Ga2SbBi (space group P-4m2), tin on the bismuth site (SnBi), on 1 of 8 sublattice sites by LDA (remark: doubtful: it includes the strain energy of another functional's geometry) -> ΔE_sub 0.02 eV
Sr2Co2O5 (space group Cm), rhodium on the cobalt site (RhCo) (site 1 of 2), on 1 of 8 sublattice sites by HSE06 (remark: doubtful: it includes the strain energy of another functional's geometry) -> ΔE_sub 0.63 eV
MgLa4Zn (space group P4/mmm), Al substituting for Mg, 1 in 4 by r2SCAN -> ΔE_sub -0.51 eV
La2Cu2O5 (space group Cm), nitrogen on the oxygen site (NO) (5-fold site), on 1 of 20 sublattice sites by PBEsol -> ΔE_sub 3.84 eV
FeIr3 (space group P4/mmm), antimony on the iridium site (SbIr) (site 2 of 2), on 1 of 24 sublattice sites by r2SCAN -> ΔE_sub 0.46 eV
ZrNbCN (space group P3m1), lead on the zirconium site (PbZr) (site 3 of 3), on 1 of 12 sublattice sites by PBEsol -> ΔE_sub 6.72 eV
HfWSi (space group Pnma), Nb substituting for Hf, 1 in 8 by LDA (remark: doubtful: it includes the strain energy of another functional's geometry) -> ΔE_sub 0.74 eV
BiSb3Se4Te2 (space group P1), phosphorus on the antimony site (PSb) (site 2 of 3), on 1 of 9 sublattice sites by rVV10 -> ΔE_sub 0.79 eV
HfIrPtNi (space group Pmmm), gold on the platinum site (AuPt), on 1 of 8 sublattice sites by PBEsol -> ΔE_sub 0.78 eV
β-MoGe2 (space group I4/mmm), indium on the germanium site (InGe), on 1 of 18 sublattice sites by r2SCAN -> ΔE_sub 0.89 eV
CuAl2-type FeGe2, indium on the iron site (InFe), on 1 of 8 sublattice sites by r2SCAN -> ΔE_sub 1.85 eV
La2AuIn8 (space group P4/mmm), gadolinium on the lanthanum site (GdLa), on 1 of 8 sublattice sites by HSE06 -> ΔE_sub 0.48 eV
RuSn2 (space group I4/mcm), tungsten on the tin site (WSn), on 1 of 16 sublattice sites by r2SCAN -> ΔE_sub 1.77 eV
Sc4PdNi2Cu (space group R-3m), zinc on the palladium site (ZnPd), on 1 of 4 sublattice sites by vdW-DF3-opt1 (remark: doubtful: it includes the strain energy of another functional's geometry) -> ΔE_sub 1.07 eV
CaHf3Pd12 (space group P4/mmm), yttrium on the hafnium site (YHf) (site 1 of 2), on 1 of 6 sublattice sites by PBEsol -> ΔE_sub 0.21 eV
La2Ni4AuSb3 (space group P-4m2), cadmium on the gold site (CdAu), on 1 of 4 sublattice sites by r2SCAN+rVV10 -> ΔE_sub 0.23 eV